How well do first-principles methods describe L12 PrPt3 (Pm-3m)?

### Lattice constant a
| source | value | notes |
|---|---|---|
| PBEsol | 4.102 Å | calculated |
| experiment | 4.066 Å | ordered Cu3Au type |